Calculated properties

We ran PET-MAD-S 1.6 (machine-learned potential) on Mg2Hg3SeTe4 (Imm2) (remark: without LO-TO splitting) and found that its highest zone-center phonon is 270 cm⁻¹.
We ran PET-OMat-S (machine-learned potential) on Ga3AlAs3Sb (P3m1) (remark: without LO-TO splitting) and found that its highest zone-center phonon is 346 cm⁻¹.